Simulation summary

Formula & Space group & Theory & Result \\
\hline
PSb$_2$SeY$_4$ & P2/m & r²SCAN+rVV10 & interband ε$_2$ at 3 eV 10; interband ε$_2$ at 5 eV 8.5 \\
As$_2$BaCdSr & Cmc2$_1$ & r²SCAN+rVV10 & Ba 5p electron count per atom (filled states) 6.0; centre of gravity of the occupied Ba 5p states with respect to the top of the valence band -13.33 eV; Cd 4d electron count per atom (filled states) 10; centre of gravity of the occupied Cd 4d states with respect to the top of the valence band -8.58 eV; As 4s electron count per atom (filled states) 1.8; centre of gravity of the occupied As 4s states with respect to the top of the valence band -9.78 eV \\
AgCa$_2$In$_8$ & P4/mmm & r2SCAN & ΔH$_f$ -0.32 eV atom⁻¹ \\
CoMg$_8$Sn$_2$ & C2/m & r2SCAN & average Bader volume of Mg 8.4 Å3; average Bader volume of Co 59.0 Å3; average Bader volume of Sn 54.1 Å3 \\